DFT results

Compound; Space group; Method; Remark; ε(0); observed
MgZn3SnSiO8; R3m; DFT (PBEsol); -; 14.3; -
zirconium titanate; I41/a, No. 88; DFT (PBEsol); -; 33.4; ZrTiO4 (alpha-PbO2 type, Pbcn): static permittivity = 42.4 (ceramic, at 8.3 GHz)
Y4AsO4Cl; P2/m, No. 10; DFT (PBE); doubtful; 16.1; -
GaIn4P5; Imm2, No. 44; DFT (PBEsol); doubtful; 14.5; -